r²SCAN gives an unsupported (110) film with a thickness of 1.05 nm, made of rhodium aluminide [Pm-3m, #221] (thickness of 5 atomic planes) (remark: this method missed its lab check on elements' work functions) a Φ of 4.91 eV.
r2SCAN+rVV10 predicts that a pseudomorphic Ta overlayer on Os(0001) (1 atomic layer) has a surface work function of 5.48 eV, a nearest-neighbor distance from the first layer to substrate Os of 2.84 Å, a Bader charge q per atom, first atomic layer of 0.35 e, a top-layer spin magnetic moment per atom (Hirshfeld, absolute value) of 0.00 Bohr magnetons and an Ed − EF of the surface layer of 0.99 eV.
r2SCAN+rVV10 predicts that a pseudomorphic Ir overlayer on Al(100) (2 atomic layers) has a surface work function of 5.89 eV, a nearest-neighbor distance from the first layer to substrate Al of 2.61 Å, a top-layer spin magnetic moment per atom (Hirshfeld, absolute value) of 0.00 Bohr magnetons and an Ed − EF of the surface layer of -1.91 eV.
r2SCAN+rVV10 predicts that pseudomorphic Ag on Nb(110) (1 monolayer) has a surface work function of 4.04 eV, a nearest-neighbor distance from the first layer to substrate Nb of 2.86 Å, a Bader charge q per atom, first atomic layer of -0.30 e, a top-layer spin magnetic moment per atom (Hirshfeld, absolute value) of 0.00 Bohr magnetons and an Ed − EF of the surface layer of -4.69 eV.
RPBE on rescaled r2SCAN geometries gives a free-standing 0.4 nm thick (110) film of Rh [Fm-3m] (3 atomic layers) (remark: this method missed its lab check on elements' work functions) a Φ of 4.19 eV.
PBEsol on rescaled r2SCAN geometries gives an unsupported (110) film with a thickness of 0.68 nm, made of tungsten disilicide [I4/mmm, #139] (3 atomic layers thick, top surface covered by an ordered hydrogen overlayer at 5.6 atoms nm⁻²) (remark: this method missed its lab check on elements' work functions) an electron work function W, mean of the top and bottom sides of 4.82 eV.
r2SCAN on rescaled PBEsol geometries predicts that a suspended 0.64 nm diameter [110]-oriented nanowire of platinum [Fm-3m, #225] (6 atoms/cell) (remark: this method missed its lab check on elements' work functions) has a Φ of 5.49 eV.
r2SCAN+rVV10 predicts that one Au atom on free-standing graphene with a six-atom hole (one ring) (where it lands, in a periodic sheet of 66 atoms) has a WF, atom side of 4.55 eV.
PBEsol on rescaled r2SCAN geometries gives an unsupported (110) film with a thickness of 0.75 nm, made of cobalt disilicide [Fm-3m, #225] (4 atomic layers thick, top surface covered by an ordered nitrogen overlayer at 5 atoms nm⁻²) (remark: this method missed its lab check on elements' work functions) an electron work function W, mean of the top and bottom sides of 5.23 eV.
RPBE on rescaled PBEsol geometries predicts that a free-standing 0.61 nm diameter [2-1-10] nanowire of Co [P63/mmc] (7 atoms per repeat) (remark: this method missed its lab check on elements' work functions) has a Φ of 4.22 eV.
rev-vdW-DF2 gives an adlayer of atomic C on Ni(111) (0.85 nm² cell) a work function for an areal density of 1.2 adsorbates per nm² of 5.36 eV, a layer-averaged Bader charge of the adsorbates at a surface density of 1.2 nm⁻² of -0.76 e, a work function for an areal density of 4.7 adsorbates per nm² of 5.44 eV and a layer-averaged Bader charge of the adsorbates at a surface density of 4.7 nm⁻² of -0.74 e.
r²SCAN predicts that a free-standing 1.12 nm thick (10-10) film of Pd2Si [P-62m] (14 atomic layers, both faces Pd-terminated and cut 0.34 Å above the next Si layer) (remark: this method missed its lab check on elements' work functions) has a Φ of 4.71 eV.
RPBE//r2SCAN+rVV10 gives N-adsorbed NiAl(110) (θ = 4.3 N/nm², initially adsorbate-free surface) (surface unit cell of 0.92 nm²) (remark: a rebuilt layer, which a real surface needn't reach; r2SCAN+rVV10 missed its lab check on level shifts) an electron work function of 4.43 eV and a work function change upon surface modification of -0.19 eV.
rev-vdW-DF2 predicts that adsorbed layer of Cl atoms on Ru(0001) (1.02 nm² surface supercell) has a work function for an areal density of 1.0 adsorbates per nm² of 5.22 eV, a layer-averaged Bader charge of the adsorbates at a surface density of 1.0 nm⁻² of -0.44 e, a work function for an areal density of 2.9 adsorbates per nm² of 5.09 eV, a layer-averaged Bader charge of the adsorbates at a surface density of 2.9 nm⁻² of -0.44 e, a work function for an areal density of 3.9 adsorbates per nm² of 5.07 eV and a layer-averaged Bader charge of the adsorbates at a surface density of 3.9 nm⁻² of -0.44 e.
r2SCAN+rVV10 predicts that single potassium adatom on suspended monolayer TiS₂ (1T polytype) without defects (landing site, 48 atoms in the sheet supercell) has a WF, atom side of 4.29 eV.
r2SCAN+rVV10 gives a pseudomorphic Au overlayer on Pd(110) (3 atomic layers) (remark: the program warned about an electronic state; the slab's magnetism may be an artefact) a surface work function of 5.13 eV, a nearest-neighbor distance from the first layer to substrate Pd of 2.79 Å, a Bader charge q per atom, first atomic layer of -0.05 e, a top-layer spin magnetic moment per atom (Hirshfeld, absolute value) of 0.00 Bohr magnetons and an Ed − EF of the surface layer of -3.45 eV.